First-principles data

The reaction OH* + BuNH2 → C4H10N* + H2O (BuNH2 = butylamine) on a-HfO2 slab with 6.7 surface OH per nm² (1.19 nm² supercell) was studied in r²SCAN+rVV10 (remark: one patch of a glass that a learned potential made), where its net Bader charge of the reacting Hf atom at the TS equals 2.69 e, its net Bader charge of the reacting O atom at the TS equals -1.27 e, its net Bader charge of the reacting N atom at the TS equals -1.30 e and its net Bader charge of the reacting H atom at the TS equals 0.60 e.